[DFT-HSE06] 4H-SiC, substitutional scandium impurity at the silicon site adjacent to a substitutional arsenic impurity at the silicon site, 4H polytype, charge +1, spin 1/2, on the hexagonal site of Si and the quasi-cubic site of Si, about Cs symmetry, nucleus: C with 4 Si at 1.90 to 1.94 Å and 1 Sc at 2.89 Å, 3.18 Å from the atom with the most spin: ¹³C isotropic hyperfine parameter a_iso = 4.51 MHz, axial component b of the carbon-13 hyperfine tensor (A∥ = a + 2b) = 3.18 MHz, Voronoi spin population of the atom = 0.027 electrons, s-projected spin magnetization within the atom's PAW sphere = 0.001 electrons, p-orbital spin population in the atom's PAW sphere = 0.016 electrons
[DFT-HSE06] cubic diamond (C), substitutional ruthenium, charge +1, spin 1/2, about D2d symmetry, nucleus: C with 4 C at 1.54 to 1.56 Å, 2.96 Å from the atom with the most spin, mean of 8 alike: ¹³C isotropic hyperfine parameter a_iso = -1.25 MHz, axial component b of the carbon-13 hyperfine tensor (A∥ = a + 2b) = 0.66 MHz, Voronoi spin population of the atom = -0.001 electrons, p-orbital spin population in the atom's PAW sphere = -0.001 electrons